DFT results

rhombohedral DyOSi3 in R-3m by r²SCAN+rVV10 -> volume 18.2 Å^3/atom